Computed values

crystal	case	functional	remark	excess energy per surface area (mean of both faces, relative to the crystal and free O2 at 0 K) [J/m²]	energy relative to the bulk monoclinic (P21/c) phase and free O2 at 0 K [meV per cation]
a free-standing (101) film of 8 cation layers cut from polar orthorhombic (Pca21) ZrO2	polar axis c, with 1 × (O added as a peroxide) on each face per 37 Å² cell	LDA on r²SCAN+rVV10 geometries	not checked against measurements; includes the effect of the field from its faces' net charge; it may have no barrier to the lower form; only metastable	1.929	598.3